Calculated properties

HSE06 gives Mo on Zr's site in monoclinic ZrO2 (P21/c) (charge 0, spin 1, about C1 symmetry, nucleus: Mo with 7 O at 2.02 to 2.21 Å, part of the defect and with the most spin) (remark: transition-metal guests' couplings missed their lab check; the orbital term is left out, and may be large) a smallest-magnitude principal value of the ⁹⁵Mo hyperfine tensor of 72.8 MHz, a ⁹⁵Mo principal hyperfine coupling constant of intermediate magnitude of 92.4 MHz, a largest-magnitude principal value of the ⁹⁵Mo hyperfine tensor of 109 MHz and a core contribution to the Fermi contact term of ⁹⁵Mo of 18.3 MHz.